First-principles data

Q: What does optB88-vdW//r2SCAN+rVV10 give for the reaction O-H* + MoCl5 → O-MoCl4* + HCl at a full inhibitor layer of phenylphosphonic acid (bound by PhPO3H2 + OH* → PC6H6O3* + H2O; 3.4 per nm²), less one molecule per cell, on amorphous SiO₂ with 4.1 OH/nm² (simulation cell cross-section 1.45 nm²) (remark: not checked against measurements; from a constrained structure, not a true saddle; one patch of a glass that a learned potential made; the slab has a lower form)?
A: The ETS relative to the separated reactants is 0.41 eV, the Ea from the adsorbed state is 2.30 eV and the ETS(inhibited) − ETS(uninhibited), each at its best site is 1.03 eV.